## amorphous SiO2 with 4.1 OH per nm², RuO4 adsorbed on a full inhibitor layer of HCOOH (bound by HCOOH + OH* → CHO2* + H2O; 4.1 per nm²), 1.45 nm² cell, gas at 10 Pa
transition-state theory on HSE06-D3(BJ)//r²SCAN+rVV10 results
remark: not checked against measurements; one patch of a glass that a learned potential made; the slab has a lower form; with estimated vibrations
log10 θ_mol,eq (fractional, non-reactive) at 250 °C: -5.5

## bare TiN(100) versus amorphous SiO2 with 4.1 OH per nm², initial uptake of bis(tert-butylimido)bis(dimethylamido)molybdenum after the inhibitor butanethiol (100 Pa; a full layer wherever it stays), precursor at 10 Pa
transition-state theory on optB88-vdW//r²SCAN+rVV10 (no better than guessing on published processes) results
remark: r2SCAN+rVV10 missed its lab check on sticking probabilities; first steps on ideal surfaces, not a film's selectivity; one patch of a glass that a learned potential made; the slab has a lower form; this approach missed its lab check on selectivity; uptake on SiO2 may be too high; uptake on TiN(100) is rough
log₁₀ of the uptake selectivity ratio, TiN(100) over SiO2, at 150 °C: -74.7
log₁₀ of the uptake selectivity ratio, TiN(100) over SiO2, at 250 °C: -62.5
log₁₀ of the uptake selectivity ratio, TiN(100) over SiO2, at 350 °C: -54.3

## pair of neutral Na and Tl atoms in vacuum, most stable electronic state found, E = 0 for the dissociated atoms
scalar-relativistic Hartree-Fock results
remark: not checked against measurements
two-body interaction energy at 0.6 Å separation: 760.8 eV
two-body interaction energy at 0.7 Å separation: 451.9 eV
two-body interaction energy at 0.8 Å separation: 283.1 eV

## a-In-Zn-O (cation ratio In:Zn = 1:3), Zn atom (bonded to 4 O; 2.16 Å from the defect) at interstitial H (charge -1; as a hydroxyl; nearest metals Zn at 2.2 Å, Zn at 2.3 Å, In at 2.5 Å, In at 2.6 Å and In at 2.6 Å)
HSE06 on r²SCAN geometries results
remark: such values missed their lab check; a learned potential made the glass; it may ionize in a larger cell; metals trap two of the electrons, and in HSE06 such forms are almost never as stable as charge +1; includes a lasting rearrangement of the glass
nuclear quadrupole coupling constant C_Q of ⁶⁷Zn: 18.1 MHz

## amorphous Si3N4 with 4.3 NH2 and 4.3 NH per nm², tris(acetylacetonato)ruthenium adsorbed on a full inhibitor layer of acetic acid (bound by AcOH + NH2* → C2H3O2* + NH3; 4.3 per nm²), 1.16 nm² cell
r²SCAN+rVV10 results
remark: not checked against measurements; crowded by its periodic images; one patch of a glass that a learned potential made; the slab has a lower form
E_ads of the molecule (negative = bound): -0.97 eV

## gaseous Pd(acac)⁺, singlet, cation of: (acetylacetonato)palladium
ωB97X-D3(BJ) results
Pd–O interatomic distance (central atom to ligand): 1.896 Å
∠O–Pd–O: 97 degrees

## short-circuited Rh(111)/Pca2_1-HfO2(001)/Rh(111) heterostructure, 8 cation planes thick, fcc Rh strained to fit the film, abrupt single-domain model, polarization counted from cubic fluorite, planes counted from the interface that the polarization points away from
r²SCAN+rVV10 results
remark: not checked against measurements; the electrode is strained by up to 5.8%
mean QTAIM charge of the cations in cation plane 1: 2.57 e
mean QTAIM charge of the cations in cation plane 2: 2.65 e
mean QTAIM charge of the cations in cation plane 3: 2.65 e
mean QTAIM charge of the cations in cation plane 4: 2.65 e
mean QTAIM charge of the cations in cation plane 5: 2.66 e
mean QTAIM charge of the cations in cation plane 6: 2.66 e

## a-In-Ga-O (cation ratio In:Ga = 2:1), O atom (bonded to 3 In and 1 Ga; 2.40 Å from the defect) at interstitial H (charge -1; as H on metal; nearest metals In at 1.9 Å, In at 2.0 Å, In at 2.4 Å, Ga at 2.7 Å and Ga at 3.2 Å)
DFT (r2SCAN) results
remark: such values missed their lab check; a learned potential made the glass; usually not the lowest form at this charge
¹⁷O NMR quadrupolar coupling parameter C_Q: -2.04 MHz
EFG asymmetry parameter η: 0.58